Simulation summary

According to rMS-RPBEl, Bi2SO5 in P1 (at 5 GPa) has a hole mass (harmonic mean over directions) of 1.313 m_e.